Calculated properties

Task: estimate the PET-OMat-S (machine-learned potential) result for NaCa2Fe2N3 (No. 9).
Answer: wavenumber of the lowest-lying optical phonon at the Brillouin zone centre (negative if imaginary) 49.92 cm-1

Q: What does MACE-MPA-0+D3(BJ) (machine-learned potential) give for SiH3Br (No. 36)?
A: The wavenumber of the lowest-lying optical phonon at the Brillouin zone centre (negative if imaginary) is 58.53 cm-1.

Task: estimate the SOGGA11 result for Mg3BN3 (P4/mmm) (-0.75% biaxial strain in the (100) plane).
Answer: wavenumber of the lowest-lying optical phonon at the Brillouin zone centre (negative if imaginary) 139.3 cm-1

Q: What does PET-OMat-S (machine-learned potential) give for V5Mo4 (No. 164)?
A: The wavenumber of the lowest-lying optical phonon at the Brillouin zone centre (negative if imaginary) is 132.0 cm-1.

Task: estimate the MACE-MPA-0 (machine-learned potential) result for KBaAgHfS4 (P-42c).
Answer: wavenumber of the lowest-lying optical phonon at the Brillouin zone centre (negative if imaginary) -66.16 cm-1

Q: What does PBEsol give for Sc2FeZn4Ge2 (No. 139)?
A: The wavenumber of the lowest-lying optical phonon at the Brillouin zone centre (negative if imaginary) is 73.72 cm-1.

Task: estimate the r2SCAN result for Au4SnSb (No. 99).
Answer: wavenumber of the lowest-lying optical phonon at the Brillouin zone centre (negative if imaginary) 27.26 cm-1

Task: estimate the PET-OMat-S (machine-learned potential) result for SnCd2STe2 (No. 164).
Answer: wavenumber of the lowest-lying optical phonon at the Brillouin zone centre (negative if imaginary) -53.32 cm-1

Task: estimate the MACE-MPA-0 (machine-learned potential) result for Ba2Ir3O8 (No. 12).
Answer: wavenumber of the lowest-lying optical phonon at the Brillouin zone centre (negative if imaginary) 77.35 cm-1

Task: estimate the PBEsol result for Ga4AlInN6 (No. 65) (ε_[001] = +1.6%, uniaxial).
Answer: wavenumber of the lowest-lying optical phonon at the Brillouin zone centre (negative if imaginary) -86.27 cm-1

Task: estimate the PET-OMat-S (machine-learned potential) result for MoRuCoAl (No. 47).
Answer: wavenumber of the lowest-lying optical phonon at the Brillouin zone centre (negative if imaginary) 82.79 cm-1

Q: What does PET-OMat-S (machine-learned potential) give for Pb8S3Se4Te (No. 123)?
A: The wavenumber of the lowest-lying optical phonon at the Brillouin zone centre (negative if imaginary) is -54.94 cm-1.

Q: What does EAM (force field) give for FeNi2Au (R-3m)?
A: The wavenumber of the lowest-lying optical phonon at the Brillouin zone centre (negative if imaginary) is 55.70 cm-1.

Task: estimate the PET-OMat-S (machine-learned potential) result for Ta3Nb4Ir6 (No. 166).
Answer: wavenumber of the lowest-lying optical phonon at the Brillouin zone centre (negative if imaginary) 39.20 cm-1

Task: estimate the LDA result for a two-dimensional (2D) nanosheet of TaS2.
Answer: wavenumber of the lowest-lying optical phonon at the Brillouin zone centre (negative if imaginary) 229.9 cm-1

Q: What does SevenNet-0 (machine-learned potential) give for BaCdCu4O6 (Pmm2)?
A: The wavenumber of the lowest-lying optical phonon at the Brillouin zone centre (negative if imaginary) is 47.70 cm-1.

Q: What does rVV10 give for C12H14MnN4O14 (No. 2) (at a pressure of 0.5 GPa)?
A: The wavenumber of the lowest-lying optical phonon at the Brillouin zone centre (negative if imaginary) is 58.69 cm-1.

Q: What does PET-OMat-S (machine-learned potential) give for Ta2Mo2AgCu3 (No. 99)?
A: The wavenumber of the lowest-lying optical phonon at the Brillouin zone centre (negative if imaginary) is 50.31 cm-1.

Task: estimate the SevenNet-0 (machine-learned potential) result for Ba2AuO2F (No. 166).
Answer: wavenumber of the lowest-lying optical phonon at the Brillouin zone centre (negative if imaginary) 38.39 cm-1

Q: What does PBEsol give for GaAl4PAs4 (No. 160)?
A: The wavenumber of the lowest-lying optical phonon at the Brillouin zone centre (negative if imaginary) is 49.66 cm-1.

Task: estimate the PBEsol result for SrTl2P2 (No. 194).
Answer: wavenumber of the lowest-lying optical phonon at the Brillouin zone centre (negative if imaginary) 24.32 cm-1, spectral reflectance at 589 nm 46.07 %, extinction coefficient at 589 nm 2.061, index of refraction at 193 nm 0.862 and extinction coefficient at 193 nm 2.091

Q: What does MACE-MPA-0 (machine-learned potential) give for Ti5Sb (No. 65) (remark: doubtful: it relaxed to a cell whose proportions differ from the given one's by over 8%)?
A: The wavenumber of the lowest-lying optical phonon at the Brillouin zone centre (negative if imaginary) is 90.55 cm-1.

Task: estimate the PET-OMAD-S (machine-learned potential) result for rocksalt CdO (under uniaxial strain of +2.25% in the [001] direction, other dimensions fixed).
Answer: wavenumber of the lowest-lying optical phonon at the Brillouin zone centre (negative if imaginary) 202.3 cm-1

Task: estimate the PET-MAD-S 1.6 (machine-learned potential) result for HfNb3Si2C6 (P3m1).
Answer: wavenumber of the lowest-lying optical phonon at the Brillouin zone centre (negative if imaginary) 65.18 cm-1